Formula; Space group; System; Method; Result
(100) NpAsS surface; P4/nmm, tetragonal; 3.8 Å thick film; PBEsol+D3(BJ); electron work function 4.39 eV
(100) Ti3Ru4Al surface; I4/mmm, tetragonal; 4.3 Å thick film; DFT-r2SCAN; specific surface energy 2.65 J/m^2